Simulation summary

Crystal	System	Functional	Remark	Result
uncovered (111) face of aluminum	surface Al atom (bonded to 6 Al, and to W of the adsorbate; level with the adsorbate-free surface's top heavy atom) beside the adsorbed product of the step WCl4* → WCl3* + Cl* (earlier: WCl5 dissociates at its bond to Cl), θ = 0.91 nm⁻²	r2SCAN ΔSCF on r2SCAN+rVV10 geometries	its lab check passed, but had no case like this; the product may have lower forms	Al 2p3/2 binding energy (referenced to the Fermi level, calibrated to one measured line) 72.39 eV; Al 2p3/2 chemical shift referenced to the substrate's own Al 2p3/2 line -0.26 eV; Al 2p3/2 initial-state shift vs. the substrate line -0.30 eV; relaxation contribution to the Al 2p3/2 chemical shift with respect to the substrate peak 0.04 eV
a-Al₂O₃ (7.2 F/nm²)	surface Al atom (bonded to F and 3 O; 1.6 Å below the adsorbate-free surface's top heavy atom) beside intact adsorbed AlMe2(OiPr), θ = 0.90 nm⁻²	r2SCAN ΔSCF on r2SCAN+rVV10 geometries	its lab check passed, but had no case like this; one small patch, and a learned potential made the glass; the surface is metastable, as it has a lower form; its calibration, in a metal, may not carry over; a bond of the surface opens	Al 2p3/2 BE (vs. E_vac of the adsorbate-free surface, one-point calibration to experiment) 81.07 eV
clean (101) face of TiO₂ in the anatase structure	Al atom (bonded to 3 C, and to O of the surface) of intact adsorbed AlMe3, θ = 0.86 nm⁻²	HSE06 ΔSCF on r2SCAN+rVV10 geometries	its lab check passed, but had no case like this; its calibration, in a metal, may not carry over	Al 2p3/2 BE (vs. E_vac of the adsorbate-free surface, one-point calibration to experiment) 77.75 eV
F/AlN(0001) at θ = 0.75 F per surface Al	surface Al atom (bonded to 3 N and F; 1.8 Å below the adsorbate-free surface's top heavy atom; one of 3 alike) beside reacted SiMe3Cl (split into C3H9Si (on F) and Cl (on Al)), θ = 1.00 nm⁻²	r2SCAN ΔSCF on r2SCAN+rVV10 geometries	its lab check passed, but had no case like this; the slab has an unscreened polarization field; the slab's own field lowers the top's lines by roughly 0.55 eV against the substrate's; its calibration, in a metal, may not carry over; other products may be lower	Al 2p3/2 BE (vs. E_vac of the adsorbate-free surface, one-point calibration to experiment) 80.97 eV
uncovered (111) face of copper	Al atom (bonded to C, and to 3 Cu of the surface) of intact adsorbed AlMe, θ = 1.14 nm⁻²	r2SCAN ΔSCF on r2SCAN+rVV10 geometries	its lab check passed, but had no case like this; its calibration, in a metal, may not carry over	Al 2p3/2 binding energy (referenced to the Fermi level, calibrated to one measured line) 72.73 eV